Within HSE06 ΔSCF on r2SCAN+rVV10 geometries, a surface O atom (bonded to 2 Ti, and to Ti of the adsorbate; 1.0 Å below the adsorbate-free surface's top heavy atom) beside the adsorbed product of the step O-TiCl3* + H2O → O-TiCl2(OH)* + HCl (earlier: TiCl4 binds at O-H and loses Cl as HCl) on OH-terminated anatase TiO2(001) (4.7 terminal OH nm⁻²) (coverage 0.78 per nm²) (remark: its lab check passed, but had no case like this; the real surface's full reconstruction is left out; the product may have lower forms) is found to have a core-level O 1s binding energy (from the vacuum level of the adsorbate-free surface, calibrated to one measured line) of 535.75 eV and a core-level O 1s binding-energy shift (relative to the substrate's own line) of 0.00 eV.

An O atom (bonded to O, and to Si of the surface; one of 2 alike) of intact adsorbed O2 on clean CoSi2(111) with the surface stacking sequence Si/Co/Si (coverage 0.91 per nm²) was studied in PBEsol ΔSCF on r2SCAN+rVV10 geometries (remark: its lab check passed, but had no case like this; at best metastable, as a reacted form is lower; a bond of the surface opens), where its core-level O 1s binding energy (from the Fermi level, calibrated to one measured line) equals 530.90 eV.

A surface O atom (bonded to Mo of the adsorbate; 2.7 Å above the adsorbate-free surface's top heavy atom) beside the adsorbed product of the step MoO2Cl* → MoO2* + Cl* (earlier: MoO2Cl2 dissociates at its bond to Cl) on bare w-ZnO(10-10) (coverage 0.75 per nm²) was studied in PBEsol ΔSCF on r2SCAN+rVV10 geometries (remark: its lab check passed, but had no case like this; the product may have lower forms), where its core-level O 1s binding energy (from the vacuum level of the adsorbate-free surface, calibrated to one measured line) equals 535.58 eV and its core-level O 1s binding-energy shift (relative to the substrate's own line) equals -0.04 eV.

An O atom (bonded to C; one of 10 alike) of gaseous dimanganese decacarbonyl (Mn2(CO)10) (isolated molecule) was studied in r2SCAN ΔSCF on r2SCAN+rVV10 geometries (remark: its lab check passed, but lacked some of these elements), where its core-level O 1s binding energy (from the vacuum level, calibrated to one measured line) equals 539.87 eV, its core-level O 1s binding-energy shift (relative to O bonded to 2 H in gaseous H2O) equals -0.03 eV, its initial-state part of the O 1s shift (relative to O bonded to 2 H in gaseous H2O) equals 2.69 eV and its final-state (screening) part of the O 1s shift (relative to O bonded to 2 H in gaseous H2O) equals -2.72 eV.

An O atom (bonded to C and Si; one of 2 alike) of gaseous diethoxy(methyl)silane (SiHMe(OEt)2) (isolated molecule) was studied in PBEsol ΔSCF on r2SCAN+rVV10 geometries, where its core-level O 1s binding energy (from the vacuum level, calibrated to one measured line) equals 537.71 eV and its core-level O 1s binding-energy shift (relative to O bonded to 2 H in gaseous H2O) equals -2.19 eV.

Within PBEsol ΔSCF on r2SCAN+rVV10 geometries, a surface O atom (bonded to H and Si, and to Hf of the adsorbate; level with the adsorbate-free surface's top heavy atom) beside the adsorbed product of the step O-Hf(NEtMe)3* + H → O-Hf(NEtMe)2(NMeCHMe)* + H2 (earlier: Hf(NEtMe)4 binds at O-H and loses NEtMe as HNEtMe) on α-cristobalite SiO2(101) surface with 4.9 single silanol groups per nm² (coverage 0.61 per nm²) (remark: its lab check passed, but had no case like this; the product may have lower forms; less sure, as electrons probably drifted into a level that the hole pulls down) is found to have a core-level O 1s binding energy (from the vacuum level of the adsorbate-free surface, calibrated to one measured line) of 538.88 eV and a core-level O 1s binding-energy shift (relative to the substrate's own line) of 0.94 eV.

Within r2SCAN ΔSCF on r2SCAN+rVV10 geometries, an O atom (bonded to C and Ti; one of 3 alike) of gaseous (cyclopentadienyl)trimethoxotitanium (TiCp(OMe)3) (isolated molecule) is found to have a core-level O 1s binding energy (from the vacuum level, calibrated to one measured line) of 536.55 eV, a core-level O 1s binding-energy shift (relative to O bonded to 2 H in gaseous H2O) of -3.35 eV, an initial-state part of the O 1s shift (relative to O bonded to 2 H in gaseous H2O) of -0.62 eV and a final-state (screening) part of the O 1s shift (relative to O bonded to 2 H in gaseous H2O) of -2.73 eV.

Within r2SCAN ΔSCF on r2SCAN+rVV10 geometries, a surface O atom (bonded to 2 Al, and to Al of the adsorbate; accepting an H bond from O; level with the adsorbate-free surface's top heavy atom) beside the adsorbed product of the step O-H* + AlMe2(OiPr) → O-AlMe(OiPr)* + CH4 on hydroxylated α-Al2O3 (0001) facet with bridge-bonded OH at a surface concentration of 15.3/nm² (coverage 0.73 per nm²) (remark: its lab check passed, but had no case like this; the product may have lower forms) is found to have a core-level O 1s binding energy (from the vacuum level of the adsorbate-free surface, calibrated to one measured line) of 533.88 eV, a core-level O 1s binding-energy shift (relative to the substrate's own line) of -0.36 eV, an initial-state part of the O 1s shift (relative to the substrate's own line) of -0.68 eV and a final-state (screening) part of the O 1s shift (relative to the substrate's own line) of 0.32 eV.

An O atom (bonded to C, and to Ti of the surface; O-C 1.17 Å, O-surface Ti 2.46 Å; one of 3 alike) of intact adsorbed Mo(CO)6 on clean TiN(100) slab (coverage 0.86 per nm²) was studied in PBEsol ΔSCF on r2SCAN+rVV10 geometries (remark: its lab check passed, but had no case like this), where its core-level O 1s binding energy (from the Fermi level, calibrated to one measured line) equals 533.35 eV.

Within PBEsol ΔSCF on r2SCAN+rVV10 geometries, an O atom (bonded to C, and to 2 Mo of the surface) of intact adsorbed MeCHO on (110) surface of molybdenum with a 2×1 superstructure of oxygen in threefold hollows at half-monolayer coverage (coverage 0.89 per nm²) is found to have a core-level O 1s binding energy (from the Fermi level, calibrated to one measured line) of 531.38 eV.

Within PBEsol ΔSCF on r2SCAN+rVV10 geometries, an O atom (in C4H12HfO4; bonded to C and Hf; O-C 1.40 Å, O-Hf 1.95 Å) of reacted Hf(OMe)4 (inserted into a surface Ge-Si bond) on Si0.5Ge0.5(100)-(2×1), with one H on each dimer atom (coverage 0.82 per nm²) (remark: its lab check passed, but had no case like this; one random arrangement of the alloy; other products may be lower) is found to have a core-level O 1s binding energy (from the vacuum level of the adsorbate-free surface, calibrated to one measured line) of 536.04 eV.

A surface O atom (bonded to Ga, and to C of the adsorbate; 0.4 Å above the adsorbate-free surface's top heavy atom) beside intact adsorbed CO2 on bare amorphous InGaZnO4 substrate (coverage 0.86 per nm²) was studied in HSE06 ΔSCF on r2SCAN+rVV10 geometries (remark: its lab check passed, but had no case like this; one small patch, and a learned potential made the glass; a bond of the surface opens), where its core-level O 1s binding energy (from the vacuum level of the adsorbate-free surface, calibrated to one measured line) equals 538.08 eV and its core-level O 1s binding-energy shift (relative to the substrate's own line) equals 2.04 eV.